Task: estimate the ωB97X-D3(BJ) result for gaseous COBr2⁺ (doublet, in loosely held pieces, cation of: carbonyl bromide).
Answer: Hirshfeld charge on the C atom 0.34 e, Hirshfeld charge on the O atom 0.06 e, least positive Hirshfeld charge on one Br atom 0.08 e, most positive Hirshfeld charge on one Br atom 0.51 e, Hirshfeld spin population on the C atom 0.00 and Hirshfeld spin population on the O atom 0.00

Q: What does r2SCAN+rVV10 give for the band of the O-H stretch of OH bonded to Hf (the highest in wavenumber of 3 such; one mode per cell) at the reacting site before the step Hf-O-H* + SiCl4 → Hf-O-SiCl3* + HCl (earlier: HfCl4 binds at O-H and loses Cl as HCl, then H2O replaces the grafted group's Cl with OH, releasing HCl (three times)) on OH-terminated α-cristobalite SiO₂(101) with 4.9 single Si-OH groups per nm² (1.6 nm² supercell) (remark: not checked against measurements)?
A: The infrared intensity (per cell, field normal to the surface) is 100 km/mol.

Q: What does transition-state theory on r2SCAN+rVV10 give for the reaction MoF6 → MoF5* + F* at a full inhibitor layer of bis(dimethylamino)dimethylsilane (bound by SiMe2(NMe2)2 → SiC4H12N* + C2H6N*; 1.1 per nm²) on clean TiN(100) surface (lateral cell area 1.78 nm², under 10 Pa of gas) (remark: not checked against measurements; from a constrained structure, not a true saddle; its electronic state is in doubt; with estimated vibrations)?
A: The Arrhenius activation energy of the reaction from the adsorbed state (400 °C) is 0.80 eV, the log10 of the prefactor of the reaction from the adsorbed state in s⁻¹ (400 °C) is 13.2, the log10 of the rate constant of the reaction from the adsorbed state in s⁻¹ (400 °C) is 7.2, the log10 of the reverse rate constant in s⁻¹ (400 °C) is -3.8 and the log10 of the reaction probability per collision (400 °C) is 0.0.

Q: What does r2SCAN+rVV10//rev-vdW-DF2 give for the reaction CH3NC(CH2)NCH2* → CH3NC(CH2)N* + CH2* on Si-terminated NiSi2(111) (remark: not checked against measurements)?
A: The reaction energy (each species adsorbed separately) is 0.17 eV.

Q: What does LC-ωPBE-D3(BJ)/SMD//B3LYP-D4 give for Sn–O bond cleavage in Sn(OH)₃-OSn(OH)₃ (a cluster model of SnO₂) by HF in aqueous solution (1 M etchant, 2 more waters treated explicitly, bond from the metal to the incoming group forms first) (remark: this method missed its lab check; includes the metal's uptake of water; the metal may hold too few waters; forms with a further bridge, which can be much lower, were left out)?
A: The Gibbs energy of the reactant complex relative to the separated reactants (25 °C) is -30.5 kJ/mol, the Gibbs energy of the first transition state relative to the separated reactants (Sn-F forms and H transfer, 25 °C) is -26.9 kJ/mol, the Gibbs energy of the intermediate relative to the separated reactants (with the bond whole and a new group other than water on the metal, 25 °C) is -93.2 kJ/mol, the Gibbs energy of the second transition state relative to the separated reactants (Sn-O breaks, 25 °C) is -50.3 kJ/mol and the Gibbs energy of the product complex relative to the separated reactants (25 °C) is -54.2 kJ/mol.

Q: What does B3LYP-D4/C-PCM with 12 explicit outer waters give for [Hf(CH₄N₂O)(OH)₄(H₂O)] in water (octahedral, singlet, ligand bound by 1 carbonyl O; ligand, in any protonation state: urea)?
A: The mean bond length from Hf to the ligand's carbonyl O is 2.232 Å, the mean bond length from Hf to hydroxide is 2.055 Å, the mean bond length from Hf to water is 2.341 Å, the number of hydrogen bonds donated to the outer waters is 7 and the number of hydrogen bonds accepted from the outer waters is 6.

Task: estimate the rev-vdW-DF2 result for an ordered monolayer of the thiol C12H26S (R-SH → RS* + H*, R = dodecyl, H* on a surface anion) on pristine α-Al₂O₃(0001) (surface density 3.41 molecules per nm², 2 in each cell) (remark: this kind of calculation missed its lab check; such changes were mostly too negative).
Answer: change in work function on coating (the step in the vacuum level, with no band bending) 0.99 eV

Task: estimate the RPBE + transition-state theory with a kT/h prefactor result for a Si dangling bond (backed by two Si and one O) near the interface of La-doped HfO2/SiO2 on Si(001) (0.5 Å into the Si from interface 1, the upper (001) face of Si against SiO2, total charge 0, reaction: Si• + H2 → Si-H + H) (remark: one path at one site in one model; the released atom ends up bonded, not free; may include a change elsewhere in the stack; the same calculation in HSE06 missed its lab check).
Answer: log10 of the zero-point-corrected forward rate per second (at 125 °C) 1.3 and log10 of the zero-point-corrected forward rate per second (at 400 °C) 6.3

Task: estimate the DD-r2SCAN result for N on Ge's site in diamond-cubic Ge (Fd-3m) (net spin 0 μB at charge +1 and 1 μB at charge 0) (remark: from an extrapolated curve; such barriers missed their lab check, and real ones can be far lower).
Answer: classical capture barrier from the configuration-coordinate curves (electron capture at charge +1) 2.27 eV

Q: What does optB88-vdW//rev-vdW-DF2 give for the reaction BH2OC(CF3)(CHC(CF3)(O))* → BHOC(CF3)(CHC(CF3)(O))* + H* on Rh(211) (remark: not checked against measurements)?
A: The reaction energy (each species adsorbed separately) is -0.25 eV.

Q: What does ωB97M-V/SMD//B3LYP-D4 with 12 explicit outer waters give for [Ca(C₂H₆O₇P₂)(H₂O)₅] in water (capped trigonal prismatic, singlet, ligand bound by 2 phosphoryl O, protonated at alcohol O and phosphoryl O ×2; ligand, in any protonation state: 1-hydroxyethane-1,1-diphosphonate)?
A: The total intrinsic atomic orbital charge on the outer waters is -0.03 e.

Task: estimate the r2SCAN meta-GGA result for substitutional N on the O site in amorphous In-Zn-O (In:Zn = 5:1) (threefold O site in the pristine host, with Zn at 1.90 Å and In at 2.09 and 2.22 Å) (remark: a learned potential made the glass; not checked against measurements, and a related check on crystals missed; a single hole may be bound too weakly; one site in one model).
Answer: transition level below conduction band (0/-1) -0.65 eV and transition level above valence band (0/-1) 1.67 eV